Simulation summary

Ag₇Zn₅ in C2/m, no. 12 | r²SCAN | plasma energy ħω_p: 7.32 eV | Fermi velocity vF (rms): 11.6 ×10⁵ m/s | product of resistivity and mean free path: 11.1 ×10⁻¹⁶ Ω m² | minimum unscreened plasma frequency: 6.95 eV | ωp,max: 7.58 eV | ρλ product along the best axis: 10.3 ×10⁻¹⁶ Ω m²
FeMgY in Cmcm, no. 63 | r²SCAN | plasma energy ħω_p: 3.04 eV | Fermi velocity vF (rms): 3.59 ×10⁵ m/s | product of resistivity and mean free path: 22.4 ×10⁻¹⁶ Ω m² | minimum unscreened plasma frequency: 1.46 eV | ωp,max: 3.93 eV | ρλ product along the best axis: 14.2 ×10⁻¹⁶ Ω m²